DFT results

[r2SCAN+rVV10] rocksalt erbium antimonide (Fm-3m): 5d-projected local density of states at the Fermi level per eV per erbium atom = 0.13, 5s-projected local density of states at the Fermi level per eV per antimony atom = 0.00, 5p-projected local density of states at the Fermi level per eV per antimony atom = 0.088
[r2SCAN+rVV10] orthorhombic SeTeY (Immm): total DOS at the Fermi energy calculated with SOC = 0.17 per eV per atom